First-principles data

compound & space group & functional & remark & result \\
\hline
YTeF & #129 & r²SCAN+rVV10 & - & largest phonon frequency in the Brillouin zone 393 cm⁻¹; frequency of the highest longitudinal optical (LO) mode at the Γ point 393 cm⁻¹; mean phonon frequency 162 cm⁻¹; θD (from mean phonon frequency) 311 K; largest phonon band gap 0 cm⁻¹; zero-point vibrational energy (ZPVE) 30.2 meV/atom \\
CaAu2O4 & I41/a & r²SCAN & - & largest phonon frequency in the Brillouin zone 675 cm⁻¹; frequency of the highest longitudinal optical (LO) mode at the Γ point 675 cm⁻¹; mean phonon frequency 337 cm⁻¹; θD (from mean phonon frequency) 647 K; largest phonon band gap 72 cm⁻¹; zero-point vibrational energy (ZPVE) 62.7 meV/atom \\
LaAgOSe & #129 & r²SCAN & - & largest phonon frequency in the Brillouin zone 524 cm⁻¹; frequency of the highest longitudinal optical (LO) mode at the Γ point 524 cm⁻¹; mean phonon frequency 173 cm⁻¹; θD (from mean phonon frequency) 332 K; largest phonon band gap 66 cm⁻¹; zero-point vibrational energy (ZPVE) 32.1 meV/atom \\
Ba4Gd2Cd3S10 & #36 & r²SCAN+rVV10 & - & largest phonon frequency in the Brillouin zone 340 cm⁻¹; frequency of the highest longitudinal optical (LO) mode at the Γ point 329 cm⁻¹; mean phonon frequency 158 cm⁻¹; θD (from mean phonon frequency) 303 K; largest phonon band gap 13 cm⁻¹; zero-point vibrational energy (ZPVE) 29.4 meV/atom \\
LiAsF6·3H2O & P63mc & r²SCAN+rVV10 & - & largest phonon frequency in the Brillouin zone 3810 cm⁻¹; frequency of the highest longitudinal optical (LO) mode at the Γ point 3810 cm⁻¹; mean phonon frequency 821 cm⁻¹; θD (from mean phonon frequency) 1574 K; largest phonon band gap 2043 cm⁻¹; zero-point vibrational energy (ZPVE) 152.6 meV/atom \\
Ge3O4 & #135 & r²SCAN & - & largest phonon frequency in the Brillouin zone 704 cm⁻¹; mean phonon frequency 348 cm⁻¹; θD (from mean phonon frequency) 668 K; largest phonon band gap 0 cm⁻¹; zero-point vibrational energy (ZPVE) 64.8 meV/atom; isochoric specific heat capacity (298 K) 0.478 kJ/(kg K) \\
ordered Cs0.5Rb0.5Te0.5Se0.5 & #156 & r²SCAN+rVV10 & - & largest phonon frequency in the Brillouin zone 221 cm⁻¹; frequency of the highest longitudinal optical (LO) mode at the Γ point 216 cm⁻¹; mean phonon frequency 76 cm⁻¹; θD (from mean phonon frequency) 146 K; largest phonon band gap 94 cm⁻¹; zero-point vibrational energy (ZPVE) 14.1 meV/atom \\
Ba2GeS3F2 & #62 & r²SCAN & - & largest phonon frequency in the Brillouin zone 466 cm⁻¹; mean phonon frequency 192 cm⁻¹; θD (from mean phonon frequency) 368 K; largest phonon band gap 25 cm⁻¹; zero-point vibrational energy (ZPVE) 35.6 meV/atom; isochoric specific heat capacity (298 K) 0.380 kJ/(kg K) \\
Cd4Be3Si3O12Te & #218 & r²SCAN & - & largest phonon frequency in the Brillouin zone 1024 cm⁻¹; mean phonon frequency 454 cm⁻¹; θD (from mean phonon frequency) 870 K; largest phonon band gap 103 cm⁻¹; zero-point vibrational energy (ZPVE) 84.4 meV/atom; isochoric specific heat capacity (298 K) 0.437 kJ/(kg K) \\
silver ditungstate (Ag2W2O7) & #2 & r²SCAN & - & largest phonon frequency in the Brillouin zone 1002 cm⁻¹; frequency of the highest longitudinal optical (LO) mode at the Γ point 1001 cm⁻¹; mean phonon frequency 342 cm⁻¹; θD (from mean phonon frequency) 655 K; largest phonon band gap 49 cm⁻¹; zero-point vibrational energy (ZPVE) 63.5 meV/atom \\
Ac2O2Se & #164 & r²SCAN & - & largest phonon frequency in the Brillouin zone 496 cm⁻¹; frequency of the highest longitudinal optical (LO) mode at the Γ point 495 cm⁻¹; mean phonon frequency 197 cm⁻¹; θD (from mean phonon frequency) 379 K; largest phonon band gap 13 cm⁻¹; zero-point vibrational energy (ZPVE) 36.7 meV/atom \\
In2Cr2TiS6 & C2/m & r²SCAN & has imaginary modes; may be too low, without LO-TO splitting & largest phonon frequency in the Brillouin zone 367 cm⁻¹ \\
SrCaPb & Pnma & r²SCAN & - & largest phonon frequency in the Brillouin zone 190 cm⁻¹; mean phonon frequency 102 cm⁻¹; θD (from mean phonon frequency) 195 K; largest phonon band gap 29 cm⁻¹; zero-point vibrational energy (ZPVE) 18.9 meV/atom; isochoric specific heat capacity (298 K) 0.218 kJ/(kg K) \\
Y2MgTe4 & Fd-3m & r²SCAN+rVV10 & - & largest phonon frequency in the Brillouin zone 256 cm⁻¹; frequency of the highest longitudinal optical (LO) mode at the Γ point 256 cm⁻¹; mean phonon frequency 123 cm⁻¹; θD (from mean phonon frequency) 236 K; largest phonon band gap 25 cm⁻¹; zero-point vibrational energy (ZPVE) 22.9 meV/atom \\
magnesium tungstate (MgWO4) & #15 & r²SCAN+rVV10 & - & largest phonon frequency in the Brillouin zone 960 cm⁻¹; frequency of the highest longitudinal optical (LO) mode at the Γ point 960 cm⁻¹; mean phonon frequency 409 cm⁻¹; θD (from mean phonon frequency) 785 K; largest phonon band gap 89 cm⁻¹; zero-point vibrational energy (ZPVE) 76.1 meV/atom \\
terbium chromate(V) (TbCrO4) & #98 & r²SCAN+U & - & largest phonon frequency in the Brillouin zone 942 cm⁻¹; mean phonon frequency 372 cm⁻¹; θD (from mean phonon frequency) 713 K; largest phonon band gap 258 cm⁻¹; zero-point vibrational energy (ZPVE) 69.1 meV/atom; isochoric specific heat capacity (298 K) 0.410 kJ/(kg K) \\
NiMnFeO4 & #74 & r²SCAN+U & has imaginary modes; may be too low, without LO-TO splitting & largest phonon frequency in the Brillouin zone 699 cm⁻¹ \\
Ca2Sn3O8 & #186 & r²SCAN & - & largest phonon frequency in the Brillouin zone 662 cm⁻¹; frequency of the highest longitudinal optical (LO) mode at the Γ point 662 cm⁻¹; mean phonon frequency 351 cm⁻¹; θD (from mean phonon frequency) 674 K; largest phonon band gap 16 cm⁻¹; zero-point vibrational energy (ZPVE) 65.3 meV/atom \\
low-cristobalite gallium phosphate & - & r²SCAN & - & largest phonon frequency in the Brillouin zone 1209 cm⁻¹; frequency of the highest longitudinal optical (LO) mode at the Γ point 1209 cm⁻¹; mean phonon frequency 505 cm⁻¹; θD (from mean phonon frequency) 968 K; largest phonon band gap 348 cm⁻¹; zero-point vibrational energy (ZPVE) 93.8 meV/atom \\
Cs6AlSb3 & P21/m & r²SCAN+rVV10 & - & largest phonon frequency in the Brillouin zone 328 cm⁻¹; frequency of the highest longitudinal optical (LO) mode at the Γ point 328 cm⁻¹; mean phonon frequency 80 cm⁻¹; θD (from mean phonon frequency) 154 K; largest phonon band gap 108 cm⁻¹; zero-point vibrational energy (ZPVE) 14.9 meV/atom \\
lithium barium orthosilicate (Li2BaSiO4) & #185 & r²SCAN & - & largest phonon frequency in the Brillouin zone 988 cm⁻¹; frequency of the highest longitudinal optical (LO) mode at the Γ point 988 cm⁻¹; mean phonon frequency 418 cm⁻¹; θD (from mean phonon frequency) 803 K; largest phonon band gap 138 cm⁻¹; zero-point vibrational energy (ZPVE) 77.8 meV/atom \\
SnV4O12 & #5 & r²SCAN & - & largest phonon frequency in the Brillouin zone 1079 cm⁻¹; frequency of the highest longitudinal optical (LO) mode at the Γ point 1075 cm⁻¹; mean phonon frequency 414 cm⁻¹; θD (from mean phonon frequency) 794 K; largest phonon band gap 94 cm⁻¹; zero-point vibrational energy (ZPVE) 76.9 meV/atom \\
gadolinium orthoferrite (GdFeO3) & #62 & r²SCAN+U & - & largest phonon frequency in the Brillouin zone 650 cm⁻¹; mean phonon frequency 321 cm⁻¹; θD (from mean phonon frequency) 615 K; largest phonon band gap 48 cm⁻¹; zero-point vibrational energy (ZPVE) 59.6 meV/atom; isochoric specific heat capacity (298 K) 0.383 kJ/(kg K) \\
ZnNi2O3(O2) & #12 & r²SCAN+U & has imaginary modes; may be too low, without LO-TO splitting & largest phonon frequency in the Brillouin zone 1171 cm⁻¹ \\
EuMg2Sb2 & #164 & r²SCAN+rVV10 & may be too low, without LO-TO splitting & largest phonon frequency in the Brillouin zone 276 cm⁻¹ \\
Cs2LiNbS4 & P-1 & r²SCAN+rVV10 & - & largest phonon frequency in the Brillouin zone 486 cm⁻¹; frequency of the highest longitudinal optical (LO) mode at the Γ point 486 cm⁻¹; mean phonon frequency 186 cm⁻¹; θD (from mean phonon frequency) 356 K; largest phonon band gap 70 cm⁻¹; zero-point vibrational energy (ZPVE) 34.5 meV/atom \\
LaAgMgTe3 & #11 & r²SCAN+rVV10 & - & largest phonon frequency in the Brillouin zone 229 cm⁻¹; frequency of the highest longitudinal optical (LO) mode at the Γ point 228 cm⁻¹; mean phonon frequency 108 cm⁻¹; θD (from mean phonon frequency) 208 K; largest phonon band gap 0 cm⁻¹; zero-point vibrational energy (ZPVE) 20.1 meV/atom \\
Na3DyCl6 & #14 & r²SCAN+rVV10 & - & largest phonon frequency in the Brillouin zone 300 cm⁻¹; frequency of the highest longitudinal optical (LO) mode at the Γ point 300 cm⁻¹; mean phonon frequency 144 cm⁻¹; θD (from mean phonon frequency) 275 K; largest phonon band gap 6 cm⁻¹; zero-point vibrational energy (ZPVE) 26.7 meV/atom \\
ZrGe2O6 & #162 & r²SCAN & - & largest phonon frequency in the Brillouin zone 785 cm⁻¹; frequency of the highest longitudinal optical (LO) mode at the Γ point 776 cm⁻¹; mean phonon frequency 415 cm⁻¹; θD (from mean phonon frequency) 797 K; largest phonon band gap 0 cm⁻¹; zero-point vibrational energy (ZPVE) 77.3 meV/atom \\
LiCrMo2O8 & #2 & r²SCAN+U & - & largest phonon frequency in the Brillouin zone 1014 cm⁻¹; frequency of the highest longitudinal optical (LO) mode at the Γ point 1009 cm⁻¹; mean phonon frequency 400 cm⁻¹; θD (from mean phonon frequency) 767 K; largest phonon band gap 82 cm⁻¹; zero-point vibrational energy (ZPVE) 74.4 meV/atom \\
Y2Ti2O7 & C2/m & r²SCAN & - & largest phonon frequency in the Brillouin zone 932 cm⁻¹; frequency of the highest longitudinal optical (LO) mode at the Γ point 931 cm⁻¹; mean phonon frequency 364 cm⁻¹; θD (from mean phonon frequency) 698 K; largest phonon band gap 43 cm⁻¹; zero-point vibrational energy (ZPVE) 67.7 meV/atom \\
La2CrO6 & C2/c & r²SCAN & - & largest phonon frequency in the Brillouin zone 991 cm⁻¹; frequency of the highest longitudinal optical (LO) mode at the Γ point 990 cm⁻¹; mean phonon frequency 346 cm⁻¹; θD (from mean phonon frequency) 663 K; largest phonon band gap 362 cm⁻¹; zero-point vibrational energy (ZPVE) 64.3 meV/atom \\